{"compound": "Al4AgCo2", "space_group": "R3m", "method": "PET-OMat-S (machine-learned potential)", "remark": "without LO-TO splitting", "maximum zone-center phonon frequency (no LO-TO splitting) [1/cm]": 360}
{"compound": "PbSnGa2Mg8", "space_group": "I4/mmm", "method": "DFT-LDA", "density of electronic states g(E) within roughly 0.4 eV on either side of the Fermi level [states/eV per atom]": 0.332, "mixing energy relative to Mg4GaSn and Mg4GaPb in the P4/mmm structure [meV atom⁻¹]": 0.177}
{"compound": "Cu2GeSSe2", "space_group": "Cmc2_1", "method": "DFT (PBEsol)", "compression modulus [GPa]": 74}
{"compound": "Ag2ThBa2Se5", "space_group": "C2/m", "system": "Sr-on-Ba substitution (Sr_Ba), substituted fraction x = 1/6", "method": "r2SCAN meta-GGA", "substitution energy E_sub [eV]": 0.39}
{"compound": "ZrReSe4", "space_group": "P-1", "system": "neutral Zr-on-Re antisite, 36-atom cell", "method": "optB88-vdW", "density of electronic states g(E) within roughly 0.4 eV on either side of the Fermi level [states/eV per atom]": 0.400}
{"compound": "InZr6Hf", "space_group": "P4/mmm", "system": "neutral Hf self-interstitial (Hf_i), 32 atoms/cell", "method": "r2SCAN meta-GGA", "density of electronic states g(E) within roughly 0.4 eV on either side of the Fermi level [states/eV per atom]": 1.055}
{"compound": "Al4Ni3Pt", "space_group": "I4/mmm", "system": "neutral Al-on-Pt antisite (Al_Pt), 32 atoms/cell", "method": "r2SCAN meta-GGA", "average outward displacement of the defect's nearest neighbors [Å]": 0.049, "displacement d_max of the most displaced host atom [Å]": 0.073}
{"compound": "CdSnSrSb2", "space_group": "Cmc2_1", "method": "PET-OMat-S (machine-learned potential)", "volume [Å^3/atom]": 31.5}